First-principles data

## β-Ga<sub>2</sub>O<sub>3</sub>, C substituting for O (CO), 4i Wyckoff site, 3 Ga neighbours, mean distance 1.87 Å
DFT (r2SCAN) results
d<sub>NN</sub>(C–O) at q = +6: 1.26 Å
displacement of C from the lattice site in charge state +6: 1.58 Å